Calculated properties

Compound, Space group, Case, Functional, Remark, Result
NiFe, P4/mmm, "brittle cleavage parallel to the (001) crystallographic plane, L1_0 structure, cleaved between layers 1.77 Å apart into Ni- and Fe-terminated surfaces", r2SCAN on rescaled PBEsol geometries, not checked against measurements, "relaxed work of separation W_sep in the 1×1 surface cell (both surfaces combined) 5.30 J/m^2; rigid decohesion energy (sum over both surfaces, no relaxation) 5.35 J/m^2; peak tensile stress in unrelaxed cleavage, approximated by the stress at PBEsol's peak-stress opening 35.6 GPa"
GaAs, F-43m, "substitutional As on the Ga site at a perfect screw dislocation, Burgers vector 1/2⟨110⟩, line along ⟨110⟩, core structure: glide set, reconstructed with a double period, one defect per 16.0 Å of line", r2SCAN meta-GGA, this method missed its lab check in Si, "dislocation binding energy with the Fermi level at the middle of the band gap, positive if attractive, defect charge +1 in the bulk and 0 at the dislocation core 1.32 eV; defect–dislocation interaction energy at defect charge q = +2, with attraction counted as positive 1.26 eV; defect–dislocation interaction energy at defect charge q = +1, with attraction counted as positive 1.22 eV; defect–dislocation interaction energy at defect charge q = 0, with attraction counted as positive 1.45 eV"